Computed values

La2CuIn7 (P4mm), neutral In vacancy (site 3 of 5), 30-atom cell by HSE -> electronic density of states near the Fermi level (within about 0.4 eV) 0.307 states/eV per atom
PtGaS(001) (P2₁), thickness t = 8.4 Å by r²SCAN -> nearest-neighbor distance averaged over all atoms 2.355 Å, geometric slab thickness excluding atomic radii 6.942 Å, shortest interatomic distance d_min 2.287 Å
RbNa2TaSe4 (I-42m) by HISS -> theoretical largest spacing between adjacent energy levels near the Fermi level 3.295 eV, theoretical E_LUMO − E_HOMO 3.295 eV
Mg3Cu8In (Cm), neutral Mg vacancy (next to 12 Cu, 1 In and 3 Mg), 36-atom cell by r²SCAN -> electronic density of states near the Fermi level (within about 0.4 eV) 0.364 states/eV per atom
Mg₆ZrS₈ (I4/mmm), phosphorus atom occupying a sulfur lattice site (P_S) (6-fold site), 1 out of 16 by r²SCAN (remark: doubtful) -> net spin magnetic moment per cell 0.333 μ_B, maximum atom-resolved spin moment 0.108 μ_B
CaNi₄Ga₈ (C2/m), cadmium atom occupying a gallium lattice site (Cd_Ga) (site 3 of 4), 1 out of 16 by r2SCAN+rVV10 -> electronic density of states near the Fermi level (within about 0.4 eV) 0.355 states/eV per atom
CrCo₅ (Amm2) by MACE-MPA-0 (machine-learned potential) (remark: without LO-TO splitting) -> highest Γ-point phonon frequency 240 cm-1
Nb₂CuCS₂(112̄0) (P3m1), thickness t = 5.0 Å by SevenNet-0 (machine-learned potential) -> surface energy per unit area 0.9 J/m²
Co₃IrAl₄ (Pmmm) by optB86b-vdW (remark: doubtful: it includes the strain energy of another functional's geometry) -> E_form -0.7 eV/atom
A15 Ta3Au (Pm-3n) by GGA-PBEsol -> electronic density of states near the Fermi level (within about 0.4 eV) 1.106 states/eV per atom
ordered Cd₀.₁₂₅Hg₀.₃₇₅Zn₀.₅Te (Pmm2), indium atom occupying a mercury lattice site (In_Hg) (site 2 of 2), 1 out of 6 by DFT-LDA -> theoretical largest spacing between adjacent energy levels near the Fermi level 0.232 eV, theoretical E_LUMO − E_HOMO 0.000 eV
SnTeS₄, tantalum atom occupying a tin lattice site (Ta_Sn) in a sheet, 1 out of 12 by GGA-PBEsol -> E_vac − E_CBM 5.3 eV
WPd₂Ag(110) (P4/mmm), thickness t = 5.9 Å by r²SCAN -> workfunction 4.6 eV
ZrPd₄Zn₅(110) (P4/mmm), thickness t = 6.5 Å by r2SCAN+SOC (remark: doubtful) -> electronic density of states near the Fermi level (within about 0.2 eV) 0.376 states/eV per atom
A15 Mo₃Ge by r²SCAN -> E_form -0.2 eV/atom; vs expt.: formation enthalpy = -21 kJ/mol
Ni₃B (Cmcm) by SevenNet-l3i5 (machine-learned potential) -> lowest zone-center optical phonon frequency (negative if imaginary) 126.7 cm-1